Simulation summary

K2H4SnS2O10 (P-1); PBEsol; formation energy per atom -1.53 eV atom⁻¹
Pt2Ag (Cmmm); RPA@r2SCAN; formation energy per atom 0.06 eV atom⁻¹
InGa2AlSb4 (Aem2); r²SCAN; formation energy per atom -0.23 eV atom⁻¹
Ca4BiSe2Cl (I4/mmm); LDA; formation energy per atom -1.92 eV atom⁻¹
NbFeAs (P-62m); PBEsol (remark: not the ground state); formation energy per atom -0.50 eV atom⁻¹
Mg2AgCl5 (Cmcm); PBEsol; formation energy per atom -1.47 eV atom⁻¹
CsRbHg4As2 (Pmm2); r²SCAN (remark: doubtful: it includes the strain energy of another functional's geometry); formation energy per atom -0.16 eV atom⁻¹
Ba3SrZn3Br14 (P31m); PBEsol; formation energy per atom -1.75 eV atom⁻¹
ScPtCo2 (P4/mmm); AM05 (remark: doubtful: it includes the strain energy of another functional's geometry); formation energy per atom -0.35 eV atom⁻¹
HfReIr2Co2Al2 (P-4m2); PBEsol; formation energy per atom -0.47 eV atom⁻¹
Ca4Au4AsPBi2 (P3m1); r²SCAN; formation energy per atom -0.81 eV atom⁻¹
TiRuRhAl (F-43m); PET-OMat-S (machine-learned potential); formation energy per atom -0.95 eV atom⁻¹
Mg2HfAu2Ga2 (R-3m); r²SCAN; formation energy per atom -0.46 eV atom⁻¹
Ru4CoAl5 (P4/mmm); MACE-MPA-0 (machine-learned potential); formation energy per atom -0.65 eV atom⁻¹
Hf2InN (R-3m); r²SCAN; formation energy per atom -1.14 eV atom⁻¹
C7H4Br2S (P21/m); rVV10; formation energy per atom 0.03 eV atom⁻¹